First-principles data

When F trapped at a vacancy in Pd (Fm-3m) (vacancies in equilibrium, under 1 bar each of HF and H2, if no compound forms) is calculated with r2SCAN+rVV10 on rescaled r2SCAN geometries (remark: not checked against measurements; run without spin, though r2SCAN would give the crystal moments), the common logarithm of the equilibrium F-to-host atom ratio in solid solution at 100 °C is -37.5, the common logarithm of the equilibrium F-to-host atom ratio in solid solution at 400 °C is -21.8 and the common logarithm of the equilibrium F-to-host atom ratio in solid solution at 800 °C is -14.4.
We ran r2SCAN+rVV10 on rescaled r2SCAN geometries on a F interstitial defect (F_i) in nickel disilicide (NiSi2) (Fm-3m) (p(F2) = 1 bar, compound formation neglected) (remark: not checked against measurements; beyond the dilute limit, so only a formal value) and found that its common logarithm of the equilibrium F-to-host atom ratio in solid solution at 100 °C is 1.3 and its common logarithm of the equilibrium F-to-host atom ratio in solid solution at 400 °C is -1.1.
We ran RPBE on rescaled r2SCAN geometries on a F interstitial defect (F_i) in pentatitanium trisilicide (Ti5Si3) (P63/mcm) (in 1 bar HF + 1 bar H2, provided no compound precipitates) (remark: not checked against measurements; beyond the dilute limit, so only a formal value) and found that its common logarithm of the equilibrium F-to-host atom ratio in solid solution at 100 °C is 5.4, its common logarithm of the equilibrium F-to-host atom ratio in solid solution at 400 °C is 0.7 and its common logarithm of the equilibrium F-to-host atom ratio in solid solution at 800 °C is -1.4.
We ran RPBE on rescaled r2SCAN geometries on F bound to a monovacancy in niobium metal (Nb) (Im-3m) (vacancies in thermal equilibrium, F2 partial pressure of 1 bar, neglecting compound formation) (remark: not checked against measurements; beyond the dilute limit, so only a formal value) and found that its common logarithm of the equilibrium F-to-host atom ratio in solid solution at 100 °C is 2.8, its common logarithm of the equilibrium F-to-host atom ratio in solid solution at 400 °C is 0.1 and its common logarithm of the equilibrium F-to-host atom ratio in solid solution at 800 °C is -1.1.
When interstitial F in ZrB2 (P6/mmm) (under 1 bar each of HF and H2, if no compound forms) is calculated with r2SCAN+rVV10 on rescaled r2SCAN geometries (remark: not checked against measurements), the common logarithm of the equilibrium F-to-host atom ratio in solid solution at 100 °C is -77.4, the common logarithm of the equilibrium F-to-host atom ratio in solid solution at 400 °C is -45.2 and the common logarithm of the equilibrium F-to-host atom ratio in solid solution at 800 °C is -30.2.